BAs:Be (F-43m, N_Be = 5.7×10²⁰ cm⁻³, 1.56% of B sites), non-SOC calculation, ordered array of neutral impurities, host at its undoped r2SCAN lattice constants by r²SCAN (remark: not checked against measurements) -> Fermi level depth below the valence band maximum (undoped host, rigid-band approximation, same hole concentration) 0.252 eV, Fermi-level DOS of the undoped crystal in the rigid-band approximation (RBA) at the same hole density p 3.5e+21 per eV per cm³
intermediate of HO2⁻-mediated oxidation of the Si–Ge bond of SiH2(GeH3)–GeH3, a cluster model of SiGe, in water, 2 further explicit waters, etchant at 1 mol/L, multistep oxidation; at this point: adduct by B3LYP-D4/C-PCM -> silicon–germanium separation along the bond to the leaving group 2.580 angstrom, length of the new Si-O bond 1.851 angstrom, angle between the newly bound group and the leaving group at the reaction center 177 deg
Ta monomer at an A step (square microfacet) on Rh(111) by transition-state theory on RPBE with PBEsol's prefactor (remark: the same calculation in r2SCAN+rVV10 missed its lab check on barriers; the adatom is metastable, as it's lower once it enters or rearranges the surface) -> intralayer hop rate per path on the terrace, 25 °C 790000 s⁻¹, intralayer hop rate per path on the terrace, 100 °C 1.6e+07 s⁻¹, intralayer hop rate per path on the terrace, 250 °C 4.8e+08 s⁻¹, intralayer hop rate per path on the terrace, 400 °C 3.2e+09 s⁻¹
PtAl2 (Fm-3m), unsupported 2.92-nm-thick nanosheet with (110) faces, made, at 300 K, for charge transport in the [001] direction in a slab of 14 atomic planes by r²SCAN (remark: not checked against measurements) -> conductance per unit width in the ballistic limit 25.9 G₀/nm, ballistic conductance per unit cross-sectional area 0.686 ×10¹⁵ S/m², ratio of ballistic conductance per cross-sectional area to that of the bulk 0.745, conductivity relative to bulk at the same constant relaxation time 0.545